Simulation summary

Calculations on oxygen vacancy near the a-SiO2/a-InGaZnO4 interface (z = 1.6 Å into a-SiO2 (z = 0 at interface 1), bonding neighbors: 2 Si, 1 Zn) with r²SCAN (remark: one site in one model; a metastable level in HSE06; a nearby site is lower; a lower state of another sort isn't counted; the same calculation in HSE06 missed its lab check) yield a +1/0 trap level above the valence band edge of amorphous InGaZnO4 of 0.54 eV.